Computed values

compound; case; method; remark; vertical emission energy for radiative capture of an electron by the defect in charge state +1 [eV]; vertical photoionization energy for electron emission from charge state 0 [eV]; vertical emission energy for radiative hole capture at charge state 0 [eV]; E_abs for hole photoemission to the valence band from q = +1 (vertical) [eV]
hexagonal gallium(III) nitride; point defect W_i, μ_tot(q = +1) = 1 μB, μ_tot(q = 0) = 0 μB; DD-r²SCAN; "the same atoms are lower as another defect; such values missed their lab check"; 0.10; 1.19; 2.50; 3.59